With r²SCAN+rVV10, we obtain for cubic CaF₂(110) covered by rhombohedral Ba₃W₂O₉(112̄3) a work of separation of 0.825 J/m², a shortest distance across of 2.18 Å and an interface dipole of 1.30 eV.